Calculated properties

| Formula | Space group | Case | Functional | Remark | Result |
|---|---|---|---|---|---|
| Sn2Ta2SSe7 | P3m1 | -1.6% biaxial strain in the (0001) plane | r2SCAN+D3(BJ) | - | a 3.590 Å; lattice constant c 25.05 Å; ρ 7.035 g/cm^3; average nearest-neighbor distance 2.613 Å; minimum first-shell coordination distance d_min of Se 2.611 Å; distance from selenium to the furthest atom in its first coordination sphere 2.651 Å |
| Ag4La3SbO4S4 | I4mm | - | MS2 | - | m_h* (harmonic average over directions) 1.179 m₀ |
| Co₃Fe₃MnPt | P4mm | - | PBEsol | not the ground state | a 3.574 Å; lattice constant c 7.273 Å; ρ 10.62 g/cm^3; average nearest-neighbor distance 2.463 Å; minimum first-shell coordination distance d_min of Mn 2.529 Å; distance from manganese to the furthest atom in its first coordination sphere 2.724 Å |
| Au₃GaSr | I4mm | - | r2SCAN | doubtful: it relaxed to a cell whose proportions differ from the given one's by over 8% | formation energy from the elements -0.61 eV per atom |
| Fe₃Mn₂Sn₃ | Pmmm | - | PBEsol | - | net spin moment 1.33 Bohr magnetons per atom |
| ordered Ba₀.₂₅Ca₀.₇₅S | Cmmm | chemically ordered, P2/m | HSE06 | - | a 8.354 Å; unit-cell edge length b 11.79 Å; lattice constant c 4.161 Å; ρ 3.126 g/cm^3; average nearest-neighbor distance 2.896 Å |
| Ge₄Pd₆Pt | P3m1 | - | PBEsol | - | density of electronic states g(E) within roughly 0.4 eV on either side of the Fermi level 0.348 states/eV per atom |
| AuH₃Na₄ | Fmmm | - | PBEsol | - | theoretical min. direct gap 1.196 eV |